PBEsol on HSE06 geometries gives the V_C–F_C pair in 4H-SiC (space group P63mc) (4H polytype, charge 0, spin 1/2, on the quasi-cubic site of C and the quasi-cubic site of C, about C1 symmetry, nucleus: Si with 3 C at 1.88 to 1.96 Å and 1 Si at 2.43 Å, 2.96 Å from the atom with the most spin) a site spin magnetisation (Voronoi-cell integration) of 0.036 electrons.
r2SCAN on HSE06 geometries predicts that a Cr_i center in Si (charge +1, spin 5/2, about Td symmetry, nucleus: Si with 4 Si at 2.35 to 2.42 Å and 1 Cr at 2.75 Å, 2.75 Å from the atom with the most spin, mean of 6 alike) has a site spin magnetisation (Voronoi-cell integration) of 0.061 electrons.
HSE gives As on Si's site next to P on Si's site in alpha-quartz SiO2 (space group P3221) (charge -1, spin 1/2, about C1 symmetry, nucleus: P with 4 O at 1.45 to 1.57 Å, part of the defect, 3.87 Å from the atom with the most spin) (remark: this charge is never the stable one) a site spin magnetisation (Voronoi-cell integration) of 0.004 electrons, a PAW-sphere s spin population of the atom of 0.001 electrons, a p-projected spin magnetization within the atom's PAW sphere of 0.002 electrons and a d-projected spin magnetization within the atom's PAW sphere of 0.001 electrons.
HSE gives a N_i center in β-Si3N4 (charge -2, spin 1/2, about C1 symmetry, nucleus: Si with 5 N at 1.77 to 1.86 Å, 1.79 Å from the atom with the most spin) (remark: this charge is never the stable one) a site spin magnetisation (Voronoi-cell integration) of -0.003 electrons, a PAW-sphere s spin population of the atom of -0.005 electrons, a p-projected spin magnetization within the atom's PAW sphere of -0.002 electrons and a d-projected spin magnetization within the atom's PAW sphere of 0.008 electrons.